{"formula": "Co2HfSi2", "sg": "I4/mmm", "case": "Si-site Bi (Bi_Si), 1 in 10", "xc": "HSE06", "density of electronic states g(E) within roughly 0.4 eV on either side of the Fermi level [states/eV per atom]": 0.305}
{"formula": "Ta3W5", "sg": "Im-3m", "case": "V substituting for Ta, 1 in 12", "xc": "r2SCAN+SOC", "remark": "doubtful: it includes the strain energy of another functional's geometry", "energy of substitution [eV]": 0.28}